Computed values

r2SCAN+D4 gives As1 Bi3 Te6 (space group Cm) a net magnetization of 0.00 Bohr magnetons per atom.
r2SCAN+rVV10, against HSE06's band edges gives Ag on Cd's site in Mg2Cd2TeSe3 (space group C2) an acceptor ionization energy ΔEA from the valence band edge of 1.03 eV, a deepest defect level measured from the nearest band edge of 1.03 eV, a photon energy ħω_max at the maximum of the defect emission band of 1.11 eV and a classical barrier for nonradiative carrier capture of 1.30 eV.
r²SCAN predicts that Ni4Os3 (space group I4/mmm) has a volume per atom of 12.1 Å3/atom.
r²SCAN gives Ag3 Pd2 (space group R-3m) a theoretical energy band gap of 0.00 eV.